Computed values

Calculations on an InLa2N(150) slab in Cmcm with DFT-r2SCAN yield a specific surface energy of 0.72 J/m^2.
With DFT-r2SCAN, we obtain for a Cr2Nb4Si5(001) slab in Ibam a specific surface energy of 2.04 J/m^2.
Calculations on O2V(R) with DFT-r2SCAN yield a theoretical VBM–CBM gap of 0.00 eV. Experiment gives VO2 (phase not stated) a band gap of 0.6 eV (insulating phase).
Calculations on the (20-1) surface of Fe8Si in C2/m with DFT-r2SCAN yield a specific surface energy of 2.54 J/m^2.
Calculations on Bi3Te2 in R-3m with r²SCAN+rVV10 yield a calculated density of 8.57 g/cm3, a decomposition energy (negative if stable) of 70 meV/atom, a cohesive energy per atom of 2.65 eV/atom and a density of states at the Fermi level of 0.65 per eV per atom. When Bi3Te2 (wehrlite) is measured, the density is 8.41 g/cm³.
With r²SCAN with independent particles and HSE06's gap, at long wavelengths, we obtain for Bi2O3 in Pccn a static birefringence Δn (IPA) of 0.115 and an index of refraction n(λ → ∞) at the independent-particle level of 2.17. As measured, Bi2O3 (P21/c) has a refractive index of 2.45 (at 589 nm).
With DFT-r2SCAN, we obtain for β-SrCN2 in R-3m an ion-clamped dielectric constant (r²SCAN) of 3.02.
With r²SCAN, from the optical spectrum, we obtain for FePt2 in I4/mmm a conduction-electron plasma energy of 7.10 eV.
Calculations on Na2O4SiZn in Pc (temperature: 600, bands: hse06, carriers: electrons, doping: 19) with r²SCAN's bands fitted to HSE06's (with spin-orbit coupling) yield an Eg used (HSE06+SOC) of 5.11 eV.
Calculations on Li2SnSe3 in Cc with DFT-r2SCAN yield a shear modulus of 13 GPa and an elastic modulus of 33 GPa.
With revTPSS, we obtain for Ag2Sr in Imma a magnetic moment per atom of 0.00 Bohr magnetons per atom.
With HSE06, on the structure from r²SCAN+U, we obtain for MnO3Ti in R3c a high-frequency dielectric constant of 5.19.
Calculations on Ni7Sn8 in P2/m with linear response in r²SCAN yield an electron-phonon mass enhancement parameter λ of 0.243.
With Boltzmann equation in r²SCAN, we obtain for GaGd3O6 in Cmc21 a wave-like tunneling fraction of the lattice thermal conductivity at 300 K from the Boltzmann transport equation with r2SCAN of 7.00 % and a mean relative phonon linewidth at 300 K (BTE, r2SCAN) of 2.00 %.
With fully quasi-harmonic phonons in HSE06 (with r²SCAN's k-mesh correction), we obtain for α-C3Mg2 a full-QHA orientation-averaged linear expansion coefficient αL at 300 K with the HSE06 hybrid functional of 8.3 ppm/K.
With r²SCAN+rVV10, we obtain for the (102) surface of Zr3SnO8 in Fmm2 a specific surface energy of 1.46 J/m^2.
Calculations on Bi4O11Ta2 in P-1 (gap: HSE06, wavelength: 589, thickness: 500) with r²SCAN with independent particles and HSE06's gap, at 589 nm yield a refractive index n at 589 nm (below the direct band gap) of 2.40 and a Δn at 589 nm (for hν < direct Eg) of 0.040.
Calculations on AsCoNb in Pnma with DFT-r2SCAN yield a formation energy per atom of -0.50 eV/atom.
With DFT-r2SCAN, we obtain for a Ca4Hf4O11(010) slab in Pm a specific surface energy of 1.15 J/m^2.
Calculations on BaFe2O4 in Cmc21 with DFT-r2SCAN yield a magnetic moment per atom of 0.00 Bohr magnetons per atom.
With r²SCAN+U+rVV10, we obtain for the (10-11) surface of NaMnCl3 in R-3 a specific surface energy of 0.40 J/m^2.
Calculations on BeZnSi2P4 in I-4 with G0W0@r²SCAN (with r²SCAN's spin-orbit coupling added) yield a theoretical lowest direct G₀W₀ quasiparticle gap including SOC of 2.15 eV and a theoretical G₀W₀+SOC gap difference Eg(direct) − Eg(fundamental) of 0.00 eV.
Calculations on the (011) surface of Mo5GaC2 in Immm with DFT-r2SCAN yield a specific surface energy of 2.58 J/m^2.
Calculations on Y2SiS in I41/amd (temperature: 300, mass of: S, mass: 79.0) with Boltzmann equation in r²SCAN, with S's mass set to 79 yield a mean relative phonon linewidth at 300 K (BTE, r2SCAN, one element's mass changed) of 0.46 %, a coherence fraction κC/(κP + κC) at 300 K from r2SCAN BTE calculations with one element's mass modified of 1.21 %, a Γ_4ph/Γ_total of heat-carrying phonons at 300 K (r2SCAN, BTE, mass of one element changed) of 13.9 % and a phonon mean free path at 50% cumulative lattice thermal conductivity at 300 K (BTE, r2SCAN, one element's mass changed) of 69.9 nm.
With DFT-PBEsol, we obtain for AlSiSr in P-6m2 a shear modulus of 42 GPa and an elastic modulus of 100 GPa.
With DFT-HSE06, we obtain for Ba3O7Sr4 in R-3m a theoretical VBM–CBM gap of 4.06 eV.
Calculations on Pt2S3 in Cmmm with r²SCAN+D4 yield a calculated density of 8.82 g/cm3, a decomposition energy (negative if stable) of 192 meV/atom and a density of states at the Fermi level of 0.32 per eV per atom.
With DFT-r2SCAN, we obtain for Mo4N3 in Imm2 a width of the photon-energy interval showing hyperbolic behaviour of 0.00 eV, a chroma C* of 4, a CIELAB lightness of 78.5, a CIELAB a* of -1, a CIELAB b* of 4 and a smallest principal value of ħω_p of 3.10 eV.
With DFT-r2SCAN, we obtain for GaGe2Sb in R3m a bulk modulus B0 of 59 GPa.
Calculations on BiCa2HoMn4O12 in Pm with DFT-r2SCAN yield a formation energy per atom of -2.51 eV/atom.
Calculations on a CaTe4Y2(001) slab in C2/m with DFT-r2SCAN yield a specific surface energy of 0.37 J/m^2.
With HSE06+D3, we obtain for aragonite-type CO3Sr a magnetic moment per atom of 0.00 Bohr magnetons per atom.